Calculated properties

r2SCAN+rVV10//rev-vdW-DF2 run on the reaction CCHCH(O)CHCC* + O* → CCHCH(O)CCC* + OH* on Ru(10-11) (remark: the same calculation in rev-vdW-DF2 missed its lab check; the barrier may be too low, as DFT didn't follow the whole path) finished: activation barrier from reactants adsorbed at infinite separation = 1.86 eV
rev-vdW-DF2 run on Langmuir–Hinshelwood step cyclo[CCCH2CH2CCCH2CH](a) + O(a) → cyclo[CCCH2CHCCCHCH2](a) + OH(a) over Ir(211) (remark: this method missed its lab check) finished: activation barrier from reactants adsorbed at infinite separation = 1.67 eV
r2SCAN+rVV10//rev-vdW-DF2 run on reaction Mo(CH2CHCH2)4* + O* → Mo(CH2CHCH2)3* + CH2CH(CH2)O* on the Mo(110) surface (remark: the same calculation in rev-vdW-DF2 missed its lab check; only an estimate, as no saddle converged) finished: activation barrier from reactants adsorbed at infinite separation = 2.23 eV
rev-vdW-DF2 run on hydrogenation of the surface acac ligand to Hacac* by CH3OH*, leaving CH3O*, on Rh(111), Hacac: acetylacetone (enol), acac: acetylacetonate (remark: this method missed its lab check; a lower minimum lies just before the saddle) finished: activation barrier from reactants adsorbed at infinite separation = 0.21 eV
r2SCAN+rVV10//rev-vdW-DF2 run on reaction Ti(N(CH3)2)2* + H* → Ti(N(CH3)2)* + HN(CH3)2* on N/Ti-terminated TiN(100) (remark: the same calculation in rev-vdW-DF2 missed its lab check; the saddle is only one stage's, and another may be higher; DFT didn't follow the whole path) finished: activation barrier from reactants adsorbed at infinite separation = 1.82 eV
RPBE//rev-vdW-DF2 run on reaction NH3* + I* → NH2* + HI* on Si-terminated CoSi2(111) finished: activation barrier from reactants adsorbed at infinite separation = 1.44 eV
r2SCAN+rVV10//rev-vdW-DF2 run on reaction TiF4* + SiCl3* → TiF3* + SiCl3F* on Si-terminated C49-TiSi2(021) (axes a < c < b) (remark: the same calculation in rev-vdW-DF2 missed its lab check; the saddle is only one stage's, and another may be higher; DFT didn't follow the whole path) finished: activation barrier from reactants adsorbed at infinite separation = 0.72 eV
r2SCAN+rVV10//rev-vdW-DF2 run on conversion of Al(CH3CH(CH2)CH3)2* and RhCl3* into Al(CH3CH(CH2)CH3)2Cl* and RhCl2* on aluminum/rhodium-terminated RhAl(110) (remark: the same calculation in rev-vdW-DF2 missed its lab check) finished: activation barrier from reactants adsorbed at infinite separation = 0.88 eV
optB88-vdW//rev-vdW-DF2 run on reaction PtCl2(CO)2* + Si* → PtCl(CO)2* + SiCl* on Si-terminated PtSi(011) (axes b < a < c) (remark: the same calculation in rev-vdW-DF2 missed its lab check; a pose with a barely broken bond is lower; the saddle has no imaginary mode on a rigid slab) finished: activation barrier from reactants adsorbed at infinite separation = 0.03 eV
RPBE//rev-vdW-DF2 run on *AlH(CH3)2 + *TaF5 → *AlH(CH3)2F + *TaF4 on Al-terminated Al3Ta(110) finished: activation barrier from reactants adsorbed at infinite separation = 0.68 eV
RPBE//rev-vdW-DF2 run on reaction Cu(hfac)(cod)* + H* → Cu(cod)* + Hhfac* on Al-terminated θ-CuAl2(001), Hhfac: hexafluoroacetylacetone (enol), cod: 1,5-cyclooctadiene, hfac: hexafluoroacetylacetonate (remark: a bond is so stretched that an adsorbate may be little more than its pieces; the barrier may be far too high, as the path may not begin at the reactant's lowest pose; only an estimate, as no saddle converged) finished: activation barrier from reactants adsorbed at infinite separation = 1.04 eV
RPBE//rev-vdW-DF2 run on Langmuir–Hinshelwood step cyclo[C(O)CH2CHCHCHCHCHCH](a) + O(a) → cyclo[C(O)CHCHCHCHCHCHCH](a) + OH(a) over Cu(111) finished: activation barrier from reactants adsorbed at infinite separation = 0.61 eV